LaOSe in Cmce, no. 64
functional: DD-r2SCANH with spin-orbit coupling
computed band gap: 1.71 eV

1:2 ordered perovskite Ba3MgTa2O9
functional: r2SCAN meta-GGA
energy of formation: -3.31 eV/atom

orthorhombic CaHfO3 in Pnma
functional: r2SCAN meta-GGA
density: 6.97 g/cm³
energy above competing phases: -38 meV/atom
cohesive energy: 7.05 eV/atom

Ag2CdSiS4 in I-42m, no. 121
functional: r2SCAN+rVV10
density: 4.58 g/cm³
energy above competing phases: 15 meV/atom
cohesive energy: 3.65 eV/atom

Tb4GeTe3 in Cmmm, no. 65
functional: r2SCAN+rVV10
volume: 28.4 Å³/atom

tungsten germanide W5Ge3 in I4/mcm, no. 140
functional: r2SCAN meta-GGA
density: 15.62 g/cm³
energy above competing phases: 225 meV/atom
cohesive energy: 6.21 eV/atom
states at Fermi level: 0.50 per eV per atom

titanium vanadium oxide TiV3O8 in P1, no. 1
functional: r2SCAN+U
free path beyond which half of the heat is carried at 300 K by the Boltzmann equation in r2SCAN+U: 37.8 nm
share of the heat-carrying phonons' scattering that is by four-phonon collisions at 300 K by the Boltzmann equation in r2SCAN+U: 4.0 %

LaAsP4 in P2_1/m, no. 11, (100) surface plane
functional: r2SCAN meta-GGA
surface energy: 0.58 J/m2